DFT results

- KNa2SbS4 (I-42m): PBEsol volume 24.3 Å³ per atom
- Cs2NiPd2Se4 (Fmmm): PBE mean distance from Pd to its 4 nearest neighbours 2.492 Å
- TiCrCo4 (F-43m, #216), neutral cobalt-on-titanium antisite defect (CoTi), 24-atom supercell, referenced to the pure elements: PBE formation energy 2.09 eV
- BaSrTi2O6 (P4mm), neutral O vacancy (site 1 of 4), 30-atom cell: PBE (remark: doubtful: the moment doesn't fit the electron count, so bands are partly filled on this k-mesh) net spin moment of the cell 1.362 μB, largest spin moment on one atom 0.226 μB
- (110) FeCo2Pt3 surface (P4/mmm, #123), 5.6 Å slab: PBEsol density of states within about 0.2 eV of the Fermi level 1.392 states/eV per atom, spin polarisation near the Fermi level -62.30 %, largest spin moment on one atom 3.160 μB
- Mg2BrCl3, 2D sheet: rSCAN energy of mixing from MgCl2 and MgBr2 as such sheets 10.93 meV/atom
- (001) indium(I) iodide surface (Cmcm, #63), 9.4 Å slab: BLYP (remark: doubtful: it includes the strain energy of another functional's geometry) surface energy -0.05 J/m²
- Bi3SbTe6 (Pm, #6): HSE06 theoretical band gap 0.55 eV
- (110) zincblende magnesium selenide surface, 8.4 Å slab: rSCAN ionization potential 6.58 eV
- (110) ScAlN2 surface (P4/mmm, #123), 8.6 Å slab: HSEsol theoretical band gap 2.55 eV
- GeSi5N8 (Pm, #6), neutral nitrogen vacancy (VN) (site 5 of 8), cell size N_atoms = 28: PW91 theoretical widest gap near the Fermi level 1.226 eV, theoretical gap between filled and empty levels 0.000 eV
- SnGe2SiO8 (P2, #3): PBE (remark: doubtful) hole mass (harmonic mean over directions) 2.124 m_e